Computed values

| Formula | Space group | Method | Remark | Energy of mixing from Ca2Ga2O5 and Pb2Ga2O5 in the Ima2 structure [meV/atom] |
|---|---|---|---|---|
| Ca3PbGa4O10 | P1 | hybrid DFT (HSE06) | doubtful: it includes the strain energy of another functional's geometry | 5.793 |
| CaPb3Ga4O10 | P1 | WC | doubtful: it includes the strain energy of another functional's geometry | 3.734 |